Fe6ZnGe (space group P-6m2, #187) was studied in r²SCAN, where its nearest-neighbour spacing d(Fe–Fe) equals 2.48 Å, its dNN(Fe–Ge) equals 2.58 Å and its dNN(Fe–Zn) equals 2.58 Å.